Computed values

With r2SCAN on HSE06 geometries, we obtain for Au(Si) in α-quartz SiO2 (P3221) (charge +1, spin 1, about C1 symmetry, nucleus: O with 1 Si at 1.67 Å and 1 Au at 1.89 Å, 1.89 Å from the atom with the most spin, mean of 2 alike) a quadrupole coupling eQVzz/h of ¹⁷O of -7.67 MHz and a net spin on the atom (in its Voronoi cell) of 0.321 electrons.
With r2SCAN on HSE06 geometries, we obtain for Na(Hf) in baddeleyite-type HfO2 (charge -2, spin 1/2, about C1 symmetry, nucleus: O with 2 Hf at 2.04 to 2.10 Å, 1 O at 2.15 Å and 1 Na at 2.36 Å, with the most spin) (remark: this charge is never the stable one) a quadrupole coupling eQVzz/h of ¹⁷O of -11.0 MHz and a net spin on the atom (in its Voronoi cell) of 0.656 electrons.